Computed values

Q: What does DFT-r2SCAN give for trigonal PdRh₂Al₃ (P3̄m1, #164)?
A: The formation enthalpy is -1.03 eV per atom.

Q: What does DFT-PBEsol give for Sc3C2 (R-3m)?
A: The formation enthalpy is -0.49 eV per atom.

Task: estimate the SCAN+rVV10 result for hexagonal MnIn (P6/mmm, #191).
Answer: formation enthalpy 0.03 eV per atom

Q: What does DFT-r2SCAN give for orthorhombic CaMgAgAuZn (C222₁, #20)?
A: The mean atomic volume is 21.1 Å³/atom.

Q: What does SCAN0 give for monoclinic LaAlTe₂ (Pm, #6) (-1.2% [001] uniaxial strain)?
A: The calculated E_g is 1.45 eV.

Q: What does DFT-HSE06 give for monoclinic PtMnTe₄ (P2/m, #10) (remark: not the ground state)?
A: The DOS within ~0.2 eV of E_F is 0.304 states/eV per atom, the DOS spin polarization near E_F is 57.21 % and the largest local magnetic moment (spin contribution) is 4.162 μB.

Q: What does DFT-PBEsol give for orthorhombic MnFe₂Ga₃ (Cmmm, #65)?
A: The formation enthalpy is -0.14 eV per atom.

Q: What does optB88-vdW give for LaPdGaAl (R3m)?
A: The DOS within ~0.2 eV of E_F is 0.618 states/eV per atom and the mean Fermi velocity ⟨v_F⟩ is 4.013 10⁵ m/s.

Q: What does DFT-PBEsol give for rhombohedral Pb₄SnSTe₄ (R3m, #160)?
A: The lowest zone-center optical phonon frequency (negative if imaginary) is 30.43 cm-1, the average lattice thermal conductivity at 300 K is 1.082 W/m-K, the in-plane (⊥ c) lattice thermal conductivity at 300 K is 1.056 W/m-K, the c-axis κ_lat at 300 K is 1.134 W/m-K and the direction-averaged lattice contribution to the thermal conductivity at 300 K with every element isotopically pure is 1.084 W/m-K.

Q: What does DFT-r2SCAN give for tetragonal Ta₂SiP (P4mm, #99)?
A: The formation enthalpy is -0.47 eV per atom.

Q: What does DFT-HSE06 give for monoclinic Al₃BN₂P₂ (Cm, #8) (keeping the Al₃BN₂As₂ lattice)?
A: The calculated minimum direct energy gap is 1.250 eV.

Q: What does DFT-HSE06 give for orthorhombic Na₃HF₂ (Immm, #71)?
A: The calculated minimum direct energy gap is 6.870 eV.

Q: What does PBEsol on HSE06 bands with spin–orbit coupling give for tetragonal KNaLi₂Te₂ (P4mm, #99)?
A: The direction-averaged μ_e at 300 K is 80.44 cm²/(V s), the electron mobility in the ab plane at 300 K is 84.26 cm²/(V s) and the electron mobility parallel to c at 300 K is 72.79 cm²/(V s).

Q: What does DFT-PBEsol give for tetragonal YNi₂GeP (I4mm, #107) (remark: without LO-TO splitting)?
A: The ω_max(Γ) is 344 cm-1.

Task: estimate the DFT-PBEsol result for rhombohedral PdCu₃ (R3̄m, #166).
Answer: DOS within ~0.4 eV of E_F 0.388 states/eV per atom

Task: estimate the PET-OMAD-S (machine-learned potential) result for LaRu2As2 (I4/mmm).
Answer: mean atomic volume 18.3 Å³/atom